Computed values

monoclinic ZrO2 (P21/c), interstitial C, net spin 1 μB at charge -1 and 0 μB at charge -2, in a metastable form at charge -2 / hybrid DFT (HSE06) (remark: one charge is never the lowest (negative U); such values missed their lab check) / lattice relaxation energy in charge state -1, starting from the relaxed structure of charge state -2 1.18 eV / Huang-Rhys parameter for charge state -1, from the relaxed geometry of charge state -2 26 / effective phonon energy at charge -1, -1/-2 configuration coordinate 40 meV / lattice relaxation energy in charge state -2, starting from the relaxed structure of charge state -1 1.16 eV / Huang-Rhys parameter for charge state -2, from the relaxed geometry of charge state -1 24 / effective phonon energy at charge -2, -1/-2 configuration coordinate 42 meV
baddeleyite-type HfO2, defect pair of a Sc-for-Hf substitution and a F-for-O substitution, charge -1, spin 1/2, on the O site with 3 Hf at a mean 2.08 Å, about C1 symmetry, nucleus: Hf with 6 O at 2.07 to 2.28 Å and 1 F at 2.19 Å, with the most spin / PBEsol on HSE06 geometries / Voronoi spin population of the atom 0.218 electrons
[Pd(C2H4NO2)2]⁰(aq), square planar, singlet, ligand bound by 2 amine N and 2 carboxyl O; ligand, in any protonation state: glycinate / ωB97M-V/SMD//B3LYP-D4 with no outer waters / IAO net charge q(Pd) 0.91 e / mean intrinsic atomic orbital charge per glycinate ligand -0.45 e / charge of the most positive hydrogen atom in the intrinsic atomic orbital basis 0.351 e
theta-Al2O3, missing Al atom, Al site with O coordination number 4 and average bond distance 1.77 Å, supercell moment 2 μB for charge -1, 1 μB for charge -2, metastable atomic arrangement for charge -2 / HISS (remark: such values missed their lab check) / lattice relaxation energy in charge state -1, starting from the relaxed structure of charge state -2 1.59 eV / Huang-Rhys parameter for charge state -1, from the relaxed geometry of charge state -2 23 / effective phonon energy at charge -1, -1/-2 configuration coordinate 63 meV / lattice relaxation energy in charge state -2, starting from the relaxed structure of charge state -1 1.61 eV / Huang-Rhys parameter for charge state -2, from the relaxed geometry of charge state -1 22 / effective phonon energy at charge -2, -1/-2 configuration coordinate 68 meV
OH(ads) on Mo(110) with an initial acetylacetonate coverage of 2.3 per nm², 1.75 nm² cell, acac: acetylacetonate / RPBE//rev-vdW-DF2 (remark: the same calculation in rev-vdW-DF2 missed its lab check on clean surfaces; the layer rearranges into a lower form than its reference) / formation energy with H2O(g) and H2(g) as reference states -0.63 eV
amorphous InGaZnO4 with 6.9 OH per nm², reaction O-H* + Zr(NMe2)4 → O-Zr(NMe2)3* + HNMe2 (first ligand exchange), 1.16 nm² cell / r²SCAN+rVV10 (remark: crowded by its periodic images; one patch of a glass that a learned potential made) / change in zero-point energy upon adsorption, before any reaction 0.00 eV
A-La2O3, defect pair of a Zr-for-La substitution and an Y-for-La substitution, charge 0, spin 1/2, about Cs symmetry, nucleus: La with 7 O at 2.37 to 2.97 Å, 3.62 Å from the atom with the most spin, mean of 2 alike / DD-PBE0 on HSE06 geometries (remark: this charge is never the stable one) / Voronoi spin population of the atom 0.060 electrons
amorphous In-Ga-Zn oxide (In:Ga:Zn = 2:1:3), Zn atom (bonded to 4 O; 3.16 Å from the defect) at an O vacancy (charge +2; the missing O was bonded to 2 In and 1 Zn; nearest metals Zn at 2.4 Å, Zn at 2.6 Å, In at 2.7 Å, In at 3.0 Å and In at 3.1 Å) / HSE06 on r²SCAN geometries (remark: such values missed their lab check; a learned potential made the glass) / ⁶⁷Zn C_Q 19.7 MHz
CHCCHO(ads) → CHCCO(ads) + H(ads) on the Rh(100) surface / rev-vdW-DF2 / d_TS(C-H), breaking bond 1.27 Å / magnitude of the imaginary frequency at the transition state in the rigid-slab approximation 310 cm^-1 / net charge on the adsorbate at the saddle point (Bader partitioning) -0.46 e / ZPE correction to E_a,fwd -0.13 eV
Mg3CdTe4 (P-43m), Sn on Mg's site, an ordered alloy / r²SCAN+rVV10 with HSE06 band edges / zero-phonon transition energy for electron capture by the q = +1 defect 1.42 eV / structural relaxation energy after a defect of charge +1 captures an electron 0.36 eV / mean phonon energy of the q → q − 1 electron-capture transition with q = +1 19 meV / Huang–Rhys factor S (lower bound, electron capture, q = +1) 18.8 / classical barrier for nonradiative electron capture in the +1 charge state 0.77 eV / PL FWHM (300 K, electron capture, initial charge +1) 0.33 eV
amorphous In-Ga-Zn oxide (In:Ga:Zn = 1:2:1), Ga atom (with a share of the trapped electrons; neighbours O at 1.84, 1.91 and 2.02 Å; nearest metal Ga at 2.43 Å; 2.09 Å from the defect) at an O vacancy holding one H (charge -1; as H on metal; the missing O was bonded to 2 Ga and 1 Zn; nearest metals Ga at 1.4 Å, Ga at 2.1 Å, Zn at 2.6 Å, Ga at 2.9 Å and Ga at 3.1 Å) / DFT (r2SCAN) (remark: not checked against measurements; a learned potential made the glass; it may ionize in a larger cell; metals trap two of the electrons, and in HSE06 such forms are almost never as stable as charge +1; without the cell's charged background, about 0.2 eV higher per unit of positive charge; with the core hole its sign may differ) / initial-state chemical shift of the Ga 1s binding energy from its mean in the defect-free film -0.22 eV / initial-state chemical shift of the Ga 1s XPS binding energy from the same atom's defect-free value -0.22 eV
polar orthorhombic (Pca21) Hf0.25Zr0.75O2 with Al on 6.25% of the cation sites and compensating vacancies on 1.56% of the O sites, stress-free, one quasi-random Zr23Hf7Al2O63 cell / DFT-LDA (remark: not checked against measurements) / unit-cell parameter a 5.184 Å / lattice constant b 4.989 Å / c lattice parameter 5.013 Å